Computed values

Task: estimate the LAK on r2SCAN geometries result for an O atom (bonded to 1 In, 1 Ga and 2 Zn; 3.25 Å from the defect) at interstitial H (charge -1; as a hydroxyl; nearest metals In at 2.5 Å, Ga at 2.6 Å, Ga at 2.7 Å, In at 2.8 Å and Ga at 2.9 Å) in amorphous form of InGaZnO4 (remark: such values missed their lab check; a learned potential made the glass; metals trap two of the electrons, and in HSE06 such forms are almost never as stable as charge +1).
Answer: quadrupole coupling C_Q of ¹⁷O 2.37 MHz